DFT results

## monoclinic AlNbO4 (C2/m), substitutional Se on the O site (site 1 of 4), 1 of 32 replaced
HSE06 results
a-axis lattice constant: 12.52 Å
b: 3.747 Å
length of lattice vector c: 6.484 Å
avg. dopant–NN distance (2 neighbors): 2.277 Å
per-atom volume change ΔV/V0: 3.120 %

## monoclinic Ba4Se2IBr (P2/m), neutral H interstitial, 32-site supercell, all Δμ = 0 relative to the elemental phases
r2SCAN results
energy of formation: -0.6 eV

## orthorhombic Fe5Ga3 (Cmmm), substitutional Ru on the Fe site (site 1 of 3), 20% Ru-doped
HISS results
mean density of states in a window of roughly ±0.4 eV centred on EF: 0.262 states/eV per atom
spin polarization P close to the Fermi level: -3.43 %
net spin magnetic moment per cell: 12.7 μ_B
maximum local spin moment: 3.190 μ_B

## triclinic MoSi3C4 (P1), neutral C vacancy (site 2 of 4), 32-site supercell
SCAN+rVV10 results
remark: doubtful: the cells may differ in a second way, such as a distortion that only some of them made, so their differences needn't come from the stated change
mean density of states in a window of roughly ±0.4 eV centred on EF: 0.249 states/eV per atom

## orthorhombic MnFeCo3Ni3 (Pmmm), substitutional vanadium on the Mn site, 1 of 4 replaced
rMS-RPBEl results
remark: doubtful
mean density of states in a window of roughly ±0.4 eV centred on EF: 0.786 states/eV per atom
spin polarization P close to the Fermi level: -44.20 %
net spin magnetic moment per cell: 46.66 μ_B
maximum local spin moment: 3.381 μ_B

## PtTe5 (P2/m), (100) surface, 15.3 Å film
LDA results
remark: doubtful: it includes the strain energy of another functional's geometry
specific surface energy: 0.4 J m-2

## UCuSb2 (P4/nmm), (101) surface, 7.8 Å film
r2SCAN results
specific surface energy: 0.7 J m-2

## Mo3Ge2Si4 (I4/mmm), (001) surface, 11.9 Å film
r2SCAN results
specific surface energy: 2.5 J m-2

## trigonal MoZnInF6 (P312), neutral interstitial Mo, 27-site supercell
r2SCAN results
net spin magnetic moment per cell: 13 μ_B
maximum local spin moment: 2.459 μ_B

## monoclinic FeSb4 (C2), substitutional Pt on the Fe site, 1 of 6 replaced
MACE-MPA-0+D3(BJ) (machine-learned potential) results
substitution energy E_sub: -0.9 eV

## ZnIn5Te8 (C2), neutral In vacancy (site 2 of 4), 28-atom cell, from the pure elements
SevenNet-0 (machine-learned potential) results
energy of formation: 1.6 eV

## tetragonal TiTaMo2 (P4/mmm), substitutional Hf on the Ta site, 1 of 8 replaced
r2SCAN results
a-axis lattice constant: 4.520 Å
length of lattice vector c: 3.189 Å
avg. dopant–NN distance (8 neighbors): 2.806 Å
per-atom volume change ΔV/V0: 0.584 %

## orthorhombic La2InGe(010) surface (Amm2), slab thickness = 6.9 Å
PBEsol results
remark: doubtful: the cell's symmetry or starting geometry may have kept it from a lower structure
specific surface energy: 1.2 J m-2

## CaF2 (Pnma), Ba substituting for Ca, 1 in 8
r2SCAN+D3(BJ)-ATM results
substitution energy E_sub: 0.8 eV

## tetragonal TaRhNiCu (I-4m2), substitutional Ru on the Rh site, 12.5% Ru-doped
TM results
mean density of states in a window of roughly ±0.4 eV centred on EF: 0.484 states/eV per atom

## tetragonal Ir2Rh(001) surface (I41/amd), slab thickness = 17.2 Å
optB86b-vdW results
remark: doubtful: it includes the strain energy of another functional's geometry
specific surface energy: 3.1 J m-2